Calculated properties

| formula | symmetry | case | functional | result |
|---|---|---|---|---|
| SrLaFe<sub>2</sub>O<sub>6</sub> | P4/mmm, #123 | +2% axial strain in the [001] direction | MACE-MPA-0 (machine-learned potential) | strain energy per atom 2.604 meV atom⁻¹; axial stress under uniaxial loading (tensile positive) 3.337 GPa |
| buetschliite (K<sub>2</sub>CaC<sub>2</sub>O<sub>6</sub>) | - | (0001) in-plane biaxial strain of -0.5% | PBE | strain energy per atom 0.362 meV atom⁻¹; half-trace of the in-plane stress tensor (compression negative) -0.600 GPa |
| Y<sub>2</sub>TaNbO<sub>8</sub> | P-4m2, #115 | (100) in-plane biaxial strain of -0.5% | PET-MAD-S 1.6 (machine-learned potential) | strain energy per atom 0.736 meV atom⁻¹; half-trace of the in-plane stress tensor (compression negative) -1.603 GPa |
| NaC | I41/acd | +2.25% biaxial strain in the (001) plane, other dimensions held | PET-OMAD-S (machine-learned potential) | strain energy per atom 4.016 meV atom⁻¹; half-trace of the in-plane stress tensor (compression negative) 1.557 GPa |